Calculated properties

Zn and Si co-doped wurtzite AlN (16.7% and 16.7% of cation sites, respectively), (0001) thin film under -1% biaxial strain, one quasirandom Al32Zn8Si8N48 supercell / r²SCAN+rVV10 / cell volume normalised by the number of cation sites 20.47 Å3 / lattice parameter ratio c/a 1.638 / average internal parameter u 0.3766 / average in-plane stress (positive = tensile, negative = compressive) -4.9 GPa
GaAs, Bi dopant on an As site, charge state q = 0 / HSE06 (partly with r²SCAN force constants) + T-matrix and Boltzmann transport (remark: the same calculation in r2SCAN missed its lab check) / lattice thermal conductivity at room temperature for a defect concentration of 1 × 10¹⁷ cm⁻³ 46.1 W m-1 K-1 / κ_ph (T = 300 K, n_def = 1 × 10¹⁸ cm⁻³) 45.1 W m-1 K-1 / κ_lat(300 K) at a defect concentration of 1×10¹⁹ cm⁻³ 39.5 W m-1 K-1 / lattice contribution to the thermal conductivity at room temperature with 1 × 10²⁰ defects per cm³ 25.6 W m-1 K-1 / lattice part of the thermal conductivity at room temperature with 1 × 10²¹ defects per cm³ 10.6 W m-1 K-1
free-standing (-101) slab of monoclinic (P21/c) HfO2 with 8 cation layers, 35 Å² surface cell with 1 O chemisorbed on each side of the slab in a peroxide configuration / LDA on r²SCAN+rVV10 geometries (remark: not checked against measurements) / surface energy per unit area (mean of both faces, relative to the crystal and free O2 at 0 K) 1.62 J m-2 / energy measured from the monoclinic (P21/c) bulk and a reservoir of free O2 at 0 K 438.3 meV per cation / adsorption energy per O atom as peroxide, relative to the bare film and O2 (negative if favorable) -0.203 eV / absolute value of the vacuum-level discontinuity across the film 0.00 eV
Ru(PF3)2 adsorbed on CsCl-type RuSi(110) with Ru/Si termination / r²SCAN+rVV10//rev-vdW-DF2 (remark: the same calculation in rev-vdW-DF2 missed its lab check) / formation energy ΔE_f with respect to solid ruthenium and gaseous HF, PH3 and H2 -5.18 eV
initially bare Si(100), with buckled dimers (p(2×2)), after adsorbing 8.5 F per nm², reaction HF(g) → F(surface) + 1/2 H2(g), 1.18 nm² cell / RPBE//r²SCAN+rVV10 (remark: r2SCAN+rVV10 missed its lab check on metals; a rebuilt layer, which a real surface needn't reach) / integral reaction energy at this coverage, averaged from zero coverage -1.53 eV
bcc-W(110)/Si/bcc-W(110) with an interfacial Si areal density of 3.5 nm⁻², listed in order from bottom to top, close-packed rows aligned in plane / DFT (r2SCAN) (remark: an idealized interface) / Bader charge of interlayer Si, averaged over atoms -0.39 e / nearest-neighbor Si-W distance (shortest) 2.72 Å
MgPd5P in P4/mmm, r2SCAN-relaxed structure / HSE06 + Boltzmann transport with a constant relaxation time (remark: the same calculation in r2SCAN missed its lab check on Hall coefficients for a constant mean free path; the mean Hall coefficient's sign depends on the scattering that is assumed) / low-field ordinary Hall constant at 295 K for a field applied along the a direction (positive if hole-like) 0.967 ×10⁻¹⁰ m³/C / low-field ordinary Hall coefficient R_H at 295 K for B ∥ c -2.95 ×10⁻¹⁰ m³/C / 295 K ordinary Hall coeff. (low field, avg. over directions, − for electrons, + for holes) -0.339 ×10⁻¹⁰ m³/C
a-InGaZnO (In:Ga:Zn = 1:1:2), Zn atom (bonded to 4 O; 3.13 Å from the defect) at an O vacancy (charge +2; the missing O was bonded to 2 In and 2 Zn; nearest metals Zn at 1.7 Å, In at 2.6 Å, Ga at 3.0 Å, Zn at 3.1 Å and Zn at 3.2 Å) / DFT (r2SCAN) (remark: such values missed their lab check; a learned potential made the glass; includes a lasting rearrangement of the glass) / ⁶⁷Zn C_Q 23.0 MHz / electric-field-gradient (EFG) asymmetry η 0.76
a-InGaZnO (In:Ga:Zn = 5:1:3), Ga atom (neighbours O at 1.80, 1.83 and 1.90 Å; H at 1.68 Å; nearest metal Zn at 3.16 Å; 1.68 Å from the defect) at an O vacancy holding one H (charge 0; as H on metal; the missing O was bonded to 2 In, 1 Ga and 1 Zn; nearest metals Ga at 2.0 Å, In at 2.1 Å, In at 2.2 Å, Zn at 2.4 Å and In at 3.4 Å) / DFT (r2SCAN) (remark: a learned potential made the glass; this form is never the stable one in HSE06) / s-orbital spin population in the atom's PAW sphere 0.005 electrons / atomic p spin population (PAW sphere) 0.013 electrons / local d spin magnetization in the PAW sphere 0.004 electrons
gas-phase dissociation PMe2(NEt2)⁺ → PMe2⁺ + NEt2 / ωB97M-V//ωB97X-D3(BJ) (remark: not checked against measurements) / E_diss at 0 K 3.68 eV
bare (10-10) face of GaN, surface Ga atom (bonded to 3 N, and to Cl of the adsorbate; level with the adsorbate-free surface's top heavy atom) beside reacted MoO2Cl2 (split into ClMoO2 (on Ga and N) and Cl (on Ga)), coverage = 1.01/nm2 / r²SCAN on r²SCAN+rVV10 geometries (remark: other products may be lower) / Bader effective charge of gallium in the ground state 1.63 e / QTAIM charge of Ga in the presence of the core hole, including the hole's charge 1.94 e
beta-Si3N4, Au dopant on a Si site, overall spin moment 0 μB when the defect charge is -1, 1 μB when it is -2, metastable arrangement when it is -2 / hybrid DFT (HSE06) (remark: the spin is unsure; from an extrapolated curve; such barriers missed their lab check, and real ones can be far lower) / classical thermal barrier for hole capture from the 1D configuration-coordinate model, starting charge state -2 1.46 eV
gaseous RuCl(CO)3, name: tricarbonylchlororuthenium / r²SCAN-D4//ωB97X-D3(BJ) (remark: not checked against measurements) / vertical ionization energy 9.14 eV / first adiabatic ionization energy 7.95 eV / VEA 2.55 eV / adiabatic electron affinity EA_ad 2.98 eV / vertical detachment energy of the anion 3.66 eV
otherwise hydrogen-covered silicon (110) surface, reaction Br* + H* → HBr(g) (recombinative desorption) at two bonded surface atoms (Ge-Br and Ge-H), 1.25 nm² slab cell / transition-state theory on HSE06-D3(BJ)//r²SCAN+rVV10 with a CCSD(T) cluster correction (remark: r2SCAN+rVV10 missed its lab check on barriers; the products lie above the transition state) / log10 of the rate constant in s⁻¹ at 400 °C -2.8 / log10 of the rate constant in s⁻¹ at 600 °C 0.9 / log10 of the rate constant in s⁻¹ at 800 °C 3.2 / log10 of the rate constant in s⁻¹ at 1000 °C 4.8
TiSi2 in Fddd, freestanding (111) thin film (t = 1.24 nm), thickness of 20 atomic layers, both outermost layers Si, each 0.28 Å from the subsurface Si layer as cut, lattice parameters ordered a < b < c / RPBE on rescaled r²SCAN geometries (remark: partly reconstructed from the ideal cut) / N(E_F) 0.487 states/(eV atom)
splitting of a free MoH2F molecule into neutral MoH2 and F fragments / B2GP-PLYP-D3(BJ)//ωB97X-D3(BJ) (remark: not checked against measurements) / D_0 5.20 eV
Hdmap adsorbed on Ni/Si-terminated NiSi(111), Hdmap: 1-dimethylamino-2-propanol / rev-vdW-DF2 / minimum adsorbate–surface N–Si distance 2.08 Å / length of the C–C bond in the adsorbed state 1.52 Å / internal C-O bond length of the adsorbate 1.44 Å / r_max(C–N), adsorbate-internal bonds 1.51 Å
SiClCH3 adsorbed on Si-terminated hexagonal MoSi2(10-11) / r²SCAN+rVV10//rev-vdW-DF2 (remark: the same calculation in rev-vdW-DF2 missed its lab check) / ΔE_form (ref. CH4(g), SiH4(g), HCl(g), H2(g)) -1.64 eV
methylated amorphous SiO2 (a model of SiOCH), with 2.8 Si-CH3 and 1.4 OH per nm², reaction O-H* + SiCl4 → O-SiCl3* + HCl, 1.45 nm² cell, gas at 10 Pa / transition-state theory on ωB97M-V//r²SCAN+rVV10 (remark: r2SCAN+rVV10 missed its lab check on sticking probabilities; one patch of a glass that a learned potential made; the slab may have a lower form) / Arrhenius activation energy of the surface reaction starting from the adsorbed state at 250 °C 1.02 eV / log10 of the rate constant from the adsorbed state in s⁻¹ at 250 °C 1.5 / log10 of the reverse rate constant in s⁻¹ at 250 °C -3.2 / log10 of the reactive sticking probability at 250 °C -10.5
CHCCH* → CHC* + CH* over the Si-terminated (011) facet of PtSi (b < a < c) / harmonic transition-state theory on r²SCAN+rVV10//rev-vdW-DF2 (remark: the same calculation in rev-vdW-DF2 missed its lab check on barriers; the surface itself rearranges) / base-10 logarithm of the per-site reverse rate constant in s⁻¹ at 300 °C and unit coverages 1.4
gas-phase electron-impact dissociative ionization SiCl3Br + e⁻ → Br⁺ + SiCl3 + 2e⁻ / B2GP-PLYP-D3(BJ)//ωB97X-D3(BJ) (remark: not checked against measurements) / E_th (thermochemical, 0 K) 15.54 eV
bare InP (110) surface, reaction AsH2C(CH3)3(g) → AsHC(CH3)3* + H* (dissociative adsorption; AsHC(CH3)3 goes to the In atom and H to the P atom) at two bonded surface atoms (bare In and bare P), periodic cell with a 1.47 nm² cross section / r²SCAN+rVV10 (remark: not checked against measurements) / energy of adsorption of the unreacted species (exothermic taken as negative) -1.01 eV / energy change on forming the product from the separated reactants -1.14 eV
TiSi in Pnma, Cu dopant on a Ti site / RPBE (remark: not checked against measurements) / relative formation energy of Cu (most stable site = 0) under extreme Ti-rich conditions, at which a native defect forms at no energy cost 4.21 eV / relative formation energy of Cu (most stable site = 0) under extreme Si-rich conditions, at which a native defect forms at no energy cost 0.00 eV / defect formation energy relative to the lowest-energy Cu site, with chemical potentials halfway between their extremes 1.01 eV
H atom transfer from adsorbed SiH2Cl to the Si-terminated CoSi2(111) surface, leaving SiHCl* / harmonic transition-state theory on rev-vdW-DF2 (remark: this method missed its lab check on barriers) / log10 of the rate constant of the forward reaction in s⁻¹ at 200 °C 10.9 / log10 of the rate constant of the forward reaction in s⁻¹ at 300 °C 11.2 / log10 of the rate constant of the forward reaction in s⁻¹ at 400 °C 11.5 / base-10 logarithm of the per-site reverse rate constant in s⁻¹ at 300 °C and unit coverages 8.3